V_As defect in the vicinity of the interface between HfO<sub>2</sub> and the Ga-terminated (001) surface of GaAs, interface 1, upper (001) surface of GaAs, cation-terminated, adjoining HfO<sub>2</sub>: site 7.6 Å within GaAs, bonded to 4 Ga | HISS (remark: one site in one model; one charge is only metastable; the same calculation in HSE06 missed its lab check) | E<sub>t</sub> − E<sub>v</sub> (+2/+1), GaAs -0.16 eV
V_O defect in the vicinity of the interface between Al<sub>2</sub>O<sub>3</sub> and the Ga-terminated (001) surface of GaAs, 4.7 Å into the amorphous Al2O3 from interface 2, the lower cation-terminated (001) face of GaAs against Al2O3, at a site bonded to 4 Al | TASK (remark: one site in one model; one charge is only metastable; includes a wider rearrangement of the stack; not converged with the cell's size; a lower structure may be missing; the same calculation in HSE06 missed its lab check) | E<sub>t</sub> − E<sub>v</sub> (+2/+1), GaAs 1.67 eV